Simulation summary

PBE+D3(BJ) predicts that the neutral Ga self-interstitial (Gaᵢ) in Ga₄TeSe₃ [P3m1] (supercell size: 32 atoms) (remark: doubtful: the cells may differ in a second way, such as a distortion that only some of them made, so their differences needn't come from the stated change) has a largest shift of a host atom of 1.245 Å.

PBE predicts that a neutral Si vacancy (V(Si)) (next to 1 C) in Si₂CSn [R3m] (supercell size: 28 atoms) has a largest shift of a host atom of 0.513 Å.

PBE predicts that a neutral O vacancy (V(O)) (2-fold site) in SnHfGe₂O₈ [I-4] (supercell size: 24 atoms) has a largest shift of a host atom of 0.326 Å.

r²SCAN predicts that a neutral interstitial H atom (Hᵢ) in Zr₇HfN₈ [C2/m] (supercell size: 32 atoms) has a largest shift of a host atom of 0.130 Å.